Computed values

InSiS3 (space group P-31m), +0.5% biaxial strain in the (0001) plane
functional: DD-r2SCANH
theoretical bandgap: 2.7 eV